Calculations on a neutral Se vacancy in a sheet of WSe2 (36-atom cell) with HSE06 yield a calculated largest E$_{g}$ near the Fermi energy of 1.811 eV and a calculated occupied-unoccupied gap of 1.811 eV. Calculations on a neutral W vacancy in a sheet of WSSe (36-atom cell) with HSE06 yield a calculated largest E$_{g}$ near the Fermi energy of 0.743 eV and a calculated occupied-unoccupied gap of 0.621 eV. Calculations on nitrogen at the oxygen position (N$_{\mathrm{O}}$) in cubic K$_{2}$O$_{6}$SbTa (space group Fm-3m) (1 in 24) with HSE03 yield a calculated largest E$_{g}$ near the Fermi energy of 2.635 eV, a calculated occupied-unoccupied gap of 0.000 eV, a total spin magnetic moment of the cell of 1 Bohr magnetons and a maximum local spin moment of 0.625 Bohr magnetons. With r2SCAN, we obtain for Zn3Si2GeN6 (space group P31m) a calculated largest E$_{g}$ near the Fermi energy of 0.481 eV and a calculated occupied-unoccupied gap of 0.481 eV. With PBEsol, we obtain for Ge substituting for Si in hexagonal diamond Si (space group P63/mmc) (under -1.5% of biaxial strain in the (0001) plane, 1 in 36) a calculated largest E$_{g}$ near the Fermi energy of 0.291 eV and a calculated occupied-unoccupied gap of 0.291 eV. As measured, undoped Si (4H, P63/mmc) has an optical gap of 1.2 eV (single crystal). With r2SCAN, we obtain for a neutral nitrogen monovacancy (V$_{\mathrm{N}}$) (next to 3 In and 3 Y) in rhombohedral InN$_{4}$Sc$_{2}$Y (space group R3m) (32-atom cell) a calculated largest E$_{g}$ near the Fermi energy of 0.621 eV and a calculated occupied-unoccupied gap of 0.000 eV. Calculations on monoclinic Al$_{4}$GaSb$_{5}$ (space group Cm) with PBE yield a calculated largest E$_{g}$ near the Fermi energy of 1.047 eV and a calculated occupied-unoccupied gap of 1.047 eV. In experiments on Al0.8Ga0.2Sb (alloy, F-43m), the band gap is 1.49 eV (300 K, cast ingot, p-type 8.6e17 to 2.8e18 cm-3, optical). With HSE06@PBE, we obtain for nitrogen at the oxygen position (N$_{\mathrm{O}}$) (site 1 of 3) in orthorhombic GeO$_{8}$Si$_{3}$ (space group Cmmm) (1 in 16) a calculated largest E$_{g}$ near the Fermi energy of 3.048 eV, a calculated occupied-unoccupied gap of 2.601 eV, a total spin magnetic moment of the cell of 1 Bohr magnetons and a maximum local spin moment of 0.287 Bohr magnetons. With HSE06, we obtain for cubic F$_{6}$NiZr (space group Fm-3m) (remark: doubtful) a calculated largest E$_{g}$ near the Fermi energy of 6.326 eV. With optB88-vdW, we obtain for P substituting for Te (site 1 of 6) in Bi3SbTe6 (space group P1) (1 in 18) a calculated largest E$_{g}$ near the Fermi energy of 0.206 eV and a calculated occupied-unoccupied gap of 0.000 eV. Calculations on indium at the cadmium position (In$_{\mathrm{Cd}}$) in orthorhombic CdMg$_{3}$O$_{4}$ (space group Amm2) (1 in 4) with r2SCAN yield a calculated largest E$_{g}$ near the Fermi energy of 2.213 eV and a calculated occupied-unoccupied gap of 0.000 eV. Calculations on a neutral sulfur-on-selenium antisite (S$_{\mathrm{Se}}$) (site 2 of 2) in trigonal Ga$_{3}$InS$_{2}$Se$_{2}$ (space group P3m1) (32-atom cell) with PBE+D3(BJ) yield a calculated largest E$_{g}$ near the Fermi energy of 0.922 eV and a calculated occupied-unoccupied gap of 0.922 eV. With PBE, we obtain for a neutral barium self-interstitial (Ba$_{\mathrm{i}}$) in PbFCl-type BaClF (24-atom cell) a calculated largest E$_{g}$ near the Fermi energy of 4.483 eV and a calculated occupied-unoccupied gap of 0.191 eV. Calculations on germanium at the arsenic position (Ge$_{\mathrm{As}}$) (next to 3 Al and 1 Ga) in orthorhombic AlAs$_{2}$Ga (space group Pmn2$_{1}$) (1 in 16) with PBE yield a calculated largest E$_{g}$ near the Fermi energy of 0.808 eV and a calculated occupied-unoccupied gap of 0.000 eV. With HSE06, we obtain for a neutral Te vacancy (site 1 of 2) in Cd4SSeTe2 (space group P3m1) (32-atom cell) a calculated largest E$_{g}$ near the Fermi energy of 1.288 eV and a calculated occupied-unoccupied gap of 1.288 eV. With PBEsol, we obtain for phosphorus at the germanium position (P$_{\mathrm{Ge}}$) in triclinic GeSi$_{5}$ (space group P-1) (1 in 4) a calculated largest E$_{g}$ near the Fermi energy of 0.299 eV and a calculated occupied-unoccupied gap of 0.000 eV.